tetragonal (P42/nmc) Hf<sub>0.5</sub>Zr<sub>0.5</sub>O<sub>2</sub> co-doped with Gd on 12.5% and Ge on 6.25% of the cation sites, with compensating vacancies on 3.12% of the O sites, σ = 0, single SQS configuration, Hf<sub>13</sub>Zr<sub>13</sub>Gd<sub>4</sub>Ge<sub>2</sub>O<sub>62</sub> by HSE06 hybrid DFT (remark: not checked against measurements; the tetragonal cell is distorted, and is tetragonal only on average; 4f levels left out) => calculated VBM–CBM gap (counting any defect levels) 5.55 eV
nitrogen substituting for oxygen in amorphous indium gallium zinc oxide (In:Ga:Zn = 4:1:1), on a threefold O site with In neighbors at 2.04, 2.09 and 2.12 Å in the pristine host, Fermi energy at the conduction band edge, with respect to ½N<sub>2</sub> and ½O<sub>2</sub> by HISS (remark: a learned potential made the glass; not checked against measurements, and a related check on crystals missed; one site in one model) => E^f (q = +1) 5.97 eV, E^f (q = -1) 4.45 eV
a-Si<sub>3</sub>N<sub>4</sub> with 4.3 NH<sub>2</sub>/nm² and 4.3 NH/nm², reaction N-H* + BuCHCH2 → N-(BuCHCH2·H)* (BuCHCH2 = 1-hexene), A = 1.16 nm² per cell by r2SCAN+rVV10 (remark: one patch of a glass that a learned potential made; the slab has a lower form) => H–C separation at the saddle point for the bond that forms 1.43 angstrom, C–N separation at the saddle point for the bond that forms 1.91 angstrom, d<sub>TS</sub>(N–H) of the bond cleaved in the reaction 1.28 angstrom, lower bound on ν<sub>imag</sub> of the transition state 1240 cm^-1, ΔZPE‡ relative to the separated reactants -0.03 eV
substitutional I impurity at a lattice site 4.6 Å beneath the (10-10) surface of Ru by RPBE on rescaled rev-vdW-DF2 geometries (remark: the same calculation in rev-vdW-DF2 missed its lab check on pure metals) => substitutional formation energy E<sub>f</sub> (μ_I from gaseous HI minus 1/2 H<sub>2</sub>, μ_Ru from bulk solid Ru) 4.24 eV
mono-H-terminated Si(111), one H per top-layer Si, etch step (*Si)SiF3 + HCl(g) → *SiH + SiClF3(g) (HCl breaking the last Si-Si back bond; once the site has reacted with 2 HF), surface area of 1.15 nm² per cell by RPBE//r2SCAN+rVV10 (remark: not checked against measurements; a better way to the gas may need less; other bonds change too; the product probably lies well above its usual form) => product desorption energy -0.14 eV
gaseous CrOBr⁺, triplet, cation of: bromooxochromium by ωB97X-D3(BJ) (remark: a ground state's spin is unsure) => Hirshfeld charge of the chromium atom 1.06 e, Hirshfeld charge of the oxygen atom -0.11 e, Hirshfeld charge of the bromine atom 0.05 e, Cr Hirshfeld spin population 2.27, O Hirshfeld spin population -0.32, Br Hirshfeld spin population 0.05
BH<sub>2</sub>Cl* dissociation to BH<sub>2</sub>* + Cl* at the (111) surface of iridium by r2SCAN+rVV10//rev-vdW-DF2 (remark: the same calculation in rev-vdW-DF2 missed its lab check; the barrier may be far too high, as the path may not begin at the reactant's lowest pose; further bonds break past the saddle) => energy barrier for the surface reaction from the adsorbed initial state 1.28 eV, transition-state energy relative to the gas-phase reactant -1.15 eV
InGaZnO<sub>4</sub> (amorphous), H atom (of a hydroxyl; nearest O at 0.981 and 1.92 Å; its O has In at 2.19 Å (which has 6 O), In at 2.27 Å (5 O)) at interstitial H (charge -1; as a hydroxyl; nearest metals Ga at 2.4 Å, In at 2.5 Å, In at 2.7 Å, In at 2.9 Å and In at 3.1 Å) by r2SCAN meta-GGA (remark: such values missed their lab check, which had only other elements; a learned potential made the glass; metals trap two of the electrons, and in HSE06 such forms are almost never as stable as charge +1; includes a lasting rearrangement of the glass) => ²H quadrupole coupling constant C_Q 0.246 MHz, electric field gradient asymmetry parameter 0.05
gaseous MoCpF⁻, doublet, anion of: (cyclopentadienyl)fluoromolybdenum by ωB97X-D3(BJ) => center-to-ligand d<sub>min</sub>(Mo–C) 2.180 angstrom, max. central atom-ligand distance d(Mo-C) 2.332 angstrom, interatomic distance d(Mo-F) 1.953 angstrom, Cp(centroid)–Mo–F angle 174 degrees
amorphous multicomponent oxide with In, Ga and Zn cations in a mole ratio of 1:1:2, O atom (bonded to 2 In, 1 Ga and 2 Zn; 3.97 Å from the defect) at interstitial H (charge -1; as H on metal; nearest metals Ga at 1.6 Å, Ga at 2.4 Å, In at 2.4 Å, Zn at 2.5 Å and Zn at 3.2 Å) by r2SCAN meta-GGA (remark: not checked against measurements; a learned potential made the glass; usually not the lowest form at this charge; without the cell's charged background, about 0.2 eV higher per unit of positive charge; with the core hole its sign may differ) => O 1s binding energy shift without final-state effects, relative to the O average in the defect-free film -0.03 eV, initial-state O 1s core-level shift (CLS) from the same atom's binding energy in the pristine structure -0.02 eV
antipolar orthorhombic (Pbca) HfO2 with Ca on 3.12% of the cation sites and compensating vacancies on 1.56% of the O sites, clamped to the polar phase's (111) plane at -1% biaxial strain, in its own lowest orientation, one quasi-random Hf31CaO63 cell by HSE06 on r2SCAN+rVV10 geometries (remark: not checked against measurements) => highest occupied electronic level measured from that of the polar Pca2_1 film, with energies lined up at the anions -0.10 eV, ΔE<sub>CBM</sub> vs polar Pca21 film (anion alignment) 0.11 eV
F_i defect in amorphous In-Ga-Zn oxide, cation ratio In:Ga:Zn = 1:2:1, -1 charge state, F as fluoride coordinated to two Ga atoms at 1.94 and 2.03 Å by r2SCAN meta-GGA (remark: a learned potential made the glass) => largest harmonic vibrational wavenumber with only the defect atoms free to move 395 cm^-1, Bader charge q<sub>Bader</sub> of that F -0.79 e
amorphous multicomponent oxide with In, Ga and Zn cations in a mole ratio of 10:1:1, 6 Ga atoms, pristine structure from quench run 3 by r2SCAN with semicore states (remark: such values missed their lab check; a learned potential made the glass) => average magnitude of the ⁷¹Ga quadrupole coupling constant C_Q over all Ga atoms 12.9 MHz, site-averaged magnitude of the ⁷¹Ga NMR quadrupolar coupling C_Q (3 sites with 5 O in the first coordination shell) 12.0 MHz
Ga_Si in NiSi<sub>2</sub>(111) (Si termination, depth 4.6 Å) by RPBE on rescaled rev-vdW-DF2 geometries (remark: the same calculation in rev-vdW-DF2 missed its lab check on pure metals) => E<sub>subst</sub> for Ga replacing Si, with μ(Ga) = E(GaH<sub>3</sub>, gas) − (3/2)E(H<sub>2</sub>, gas) and μ(Si) = E(solid Si) per atom -1.34 eV
the gas-phase reaction PH2Ph → PH + C6H6 by PBE0-D3(BJ) (remark: a structure keeps a stray imaginary mode) => magnitude of the imaginary frequency at the transition state 490 cm^-1, d(P-H) of the breaking bond in the transition state 2.031 angstrom, d(P-C) of the breaking bond in the transition state 1.901 angstrom, interatomic distance between carbon and hydrogen in the transition state, for the bond that forms 1.137 angstrom
a-HfO<sub>2</sub> between two TiN(001) contacts (5.2 extra O/nm²), O atom (bonded to 4 Hf at 2.03 to 2.54 Å; 0.2 Å from the defect's centre; 4.2 Å into the amorphous HfO2 from the electrode's outer plane) at an O vacancy (4.2 Å into the amorphous HfO2 from the electrode's outer plane) in a stack by r2SCAN ΔSCF (remark: atoms' shifts narrowly missed their lab check; one small model of the interface; the stack has a lower, rebuilt form; includes a wider rearrangement of the stack; atoms move off their sites; the defect has rebonded away from its first site; the shift's zero is unsure by a few tenths of an eV) => O 1s CLS vs. the mean BE 3–5.5 Å from the metal in defect-free a-HfO<sub>2</sub> 0.39 eV
clean NiSi(010) slab (Miller indices referred to the Pnma cell with b shortest), surface Si atom (bonded to 4 Ni and Si, and to Si of the adsorbate; 0.1 Å above the adsorbate-free surface's top heavy atom) beside intact adsorbed SiHCl3, adsorbate coverage of 0.89 per nm² by r2SCAN ΔSCF on r2SCAN+rVV10 geometries (remark: its lab check passed, but had no case like this; the thin slab distorts; the surface is metastable, as it has a lower form; at best metastable, as a reacted form is lower) => Si 2p3/2 core-level binding energy relative to E<sub>F</sub> (calibrated against one experimental peak) 99.18 eV, Si 2p3/2 core-level shift with respect to the substrate line -0.38 eV, initial-state Si 2p3/2 chemical shift referenced to the substrate signal -0.40 eV, ΔBE_final(Si 2p3/2) vs. substrate peak 0.02 eV
Si0.5Ge0.5(100)-(2×1), with one F on each dimer atom, etch step (*Si)GeF3 + HF(g) → *SiH + GeF4(g) (HF breaking the last Ge-Si back bond; once the site has reacted with 2 F2), at a site where one Ge atom starts bonded to F at 1.70, F at 1.74, F at 1.75, Si at 2.38 Å, 1.22 nm² cell by HSE06-D3(BJ)//r2SCAN+rVV10 (remark: r2SCAN+rVV10 missed its lab check on barriers; one random arrangement of the alloy) => ΔE‡ relative to the adsorbed state 2.19 eV, E<sub>TS</sub> − E<sub>separated</sub> reactants 1.95 eV, activation energy of the reverse reaction, measured from the adsorbed products 2.35 eV, overall activation energy with desorption included, taken as the largest climb from any state to a later one 2.19 eV
methylated amorphous SiO<sub>2</sub> with 2.8 Si-CH<sub>3</sub>/nm² and 1.4 OH/nm² (model of SiOCH), reaction O-H* + Ru(PhEt)(Et-chd) → O-Ru(PhEt)(Et-chd·H)* (Ru(PhEt)(Et-chd) = (1-ethyl-1,4-cyclohexadiene)(ethylbenzene)ruthenium) at a full inhibitor layer of bis(dimethylamino)dimethylsilane (bound by SiMe2(NMe2)2 + H* → SiC4H12N* + C2H7N; 0.7 per nm²), cell footprint 1.45 nm², gas pressure set to 10 Pa by transition-state theory on optB88-vdW//r2SCAN+rVV10 (remark: not checked against measurements; one patch of a glass that a learned potential made; the product can fall back, so it assumes a further step that takes 1 s; the slab may have a lower form; with estimated vibrations) => common logarithm of the net per-site reaction rate in s⁻¹ at 150 °C, competition from other reactions ignored -12.7, common logarithm of the net per-site reaction rate in s⁻¹ at 250 °C, competition from other reactions ignored -12.9, common logarithm of the net per-site reaction rate in s⁻¹ at 350 °C, competition from other reactions ignored -13.4
the gas-phase reaction MoCl3(OH)2 → MoCl3(OH) + OH by r2SCAN-D4//PBE0-D3(BJ) (remark: not checked against measurements) => bond strength as the dissociation enthalpy at T = 298 K 293.6 kJ mol⁻¹
wurtzite AlN in P63mc, vacancy of Al next to interstitial H, charge 0, spin 1, about Cs symmetry, nucleus: H with 1 N at 1.03 Å, part of the defect, 2.65 Å from the atom with the most spin by PBEsol on HSE06 geometries => isotropic ¹H HFCC a<sub>iso</sub> 0.02 MHz, ¹H anisotropic hyperfine constant b (A∥ = a + 2b) -0.61 MHz, local spin population from Voronoi analysis 0.014 electrons
wurtzite ZnO alloyed with Na and Ga at 4.17% and 4.17% of the cation sites, respectively, σ = 0, single SQS configuration, Zn<sub>44</sub>Na<sub>2</sub>Ga<sub>2</sub>O<sub>48</sub> by r2SCAN+rVV10 => effective coordination number of zinc 4.0, average length of bonds to Zn 1.966 angstrom, effective coordination number of sodium 4.0, average length of bonds to Na 2.187 angstrom, effective coordination number of gallium 4.0, average length of bonds to Ga 1.864 angstrom
aqueous conversion of [Hf(O2)(OH)3(H2O)2]⁻ (distorted pentagonal bipyramidal, singlet, ligand bound by 2 O) to [Hf(HO2)(OH)4(H2O)]⁻ (octahedral, singlet, ligand bound by 1 O, protonated at O), balanced by liquid water; ligand, in any protonation state: peroxide by PBE0-D3(BJ)/SMD//B3LYP-D4 with no outer waters (remark: not checked against measurements) => standard Gibbs energy change (ΔG°, 25 °C) 3.8 kJ mol⁻¹
second intermediate (IM2) in the aqueous-phase, H<sub>3</sub>PO<sub>4</sub>-promoted hydrolysis of the Si-N bond of silicon nitride modeled as the cluster SiF<sub>3</sub>-NH<sub>2</sub>, 3 further explicit waters, etchant at 1 mol/L, associative path; at this point: adduct by B3LYP-D4/C-PCM => internuclear distance of the scissile Si–N bond to the leaving group 1.928 angstrom, new Si–O bond length 1.653 angstrom, ∠(new ligand–central atom–leaving group) 88 degrees
GaN(0001), with OH on three in four of the top Ga atoms and H2O on the rest, etch step *Ga + *OH + HF(g) → *Ga-F + H2O(g) (HF turning OH into H2O), 1.05 nm² cell by ωB97M-V//r2SCAN+rVV10 (remark: not checked against measurements; the polar slab has an unscreened field; the surface is metastable, as it has a lower form) => pre-reaction adsorption energy, negative for a bound state -0.73 eV, energy change of reaction, separated reactants to products after desorption -0.24 eV, best-site net reaction energy including product desorption, relative to the separated reactants -0.31 eV, energy of the adsorbed products relative to the separated reactants, before desorption -0.68 eV, product desorption energy 0.43 eV
bare NiAl(110), surface Al atom (bonded to 6 Ni and 4 Al, and to O of the adsorbate; 0.1 Å above the adsorbate-free surface's top heavy atom; one of 2 alike) beside intact adsorbed O3, coverage 1.08 per nm² by RPBE ΔSCF on r2SCAN+rVV10 geometries (remark: its lab check passed, but had no case like this; at best metastable, as a reacted form is lower) => Al 2p3/2 core-level shift with respect to the substrate line 0.35 eV
MoCl<sub>5</sub> on the (110) surface of molybdenum precovered with 10.7 oxygen atoms per nm², in-plane cell area 1.12 nm² by RPBE//rev-vdW-DF2 (remark: the same calculation in rev-vdW-DF2 missed its lab check on clean surfaces; the layer rearranges into a higher form than its reference, and a lower one may exist; it may split as it lands; the layer has a lower arrangement that the search missed) => energy of adsorption (negative = exothermic) -0.34 eV
the aqueous cleavage of the Si-O bond of Si(OH)F2-OSiH3 (a cluster model of SiO2) by NH2O⁻, 3 further explicit waters, etchant at 1 mol/L, associative path by LC-ωPBE-D3(BJ)/SMD//B3LYP-D4 (remark: this method missed its lab check) => ΔG(separated reactants → product complex) at 25 °C -36.5 kJ mol⁻¹
aqueous ligand substitution [SbF<sub>2</sub>(OH)(H<sub>2</sub>O)<sub>2</sub>] + HF → [SbF<sub>3</sub>(H<sub>2</sub>O)<sub>2</sub>] + H<sub>2</sub>O by ωB97M-V/SMD//B3LYP-D4 with no outer waters (remark: not checked against measurements, and ωB97M-V/SMD's mean absolute error on binding constants is 8.1 log units) => log K value for the reaction at 25 °C 6.1, ΔG°_rxn(25 °C) -34.8 kJ mol⁻¹
the aqueous cleavage of the Si-N bond of Si(NH2)2F-NHSiH3 (a cluster model of silicon nitride) by water (helped by ethylenediamine), 3 further explicit waters, etchant at 1 mol/L, associative path by ωB97M-V/C-PCM//B3LYP-D4 (remark: this method missed its lab check) => G<sub>rel</sub> of the reactant complex (RC) at 25 °C, with the infinitely separated reactants set to zero 26.7 kJ mol⁻¹, free energy of the Si–O bond-forming transition state TS1 relative to the isolated reactants at 25 °C 43.6 kJ mol⁻¹, free energy of intermediate 1 (adduct) at 25 °C with respect to the separated reactants 31.7 kJ mol⁻¹, relative Gibbs energy of TS2 (hydrogen transfer, 25 °C, separated reactants as zero) 38.0 kJ mol⁻¹, relative Gibbs energy of the adduct INT2 (25 °C, separated reactants as zero) 22.2 kJ mol⁻¹, ΔG‡ for H transfer via TS3 measured from the separated reactants at 25 °C 43.6 kJ mol⁻¹
(11-23) twin boundary in WC-type WC by r2SCAN meta-GGA => shortest C–C interatomic distance 1.57 angstrom, shortest C–W interatomic distance 1.99 angstrom, shortest W–W interatomic distance 2.65 angstrom
the aqueous cleavage of the Si-N bond of Si(NH2)3-NHSi(NH2)3 (a cluster model of silicon nitride) by HF with H3O⁺, 3 further explicit waters, etchant at 1 mol/L, its parts already together, an alternative to the lowest path found, associative path by ωB97M-V/SMD//B3LYP-D4 (remark: this method missed its lab check; ωB97M-V's Si-N barriers are far below those from measured etch rates) => Gibbs free energy barrier at 25 °C (largest rise from the reactants or any preceding minimum) 59.9 kJ mol⁻¹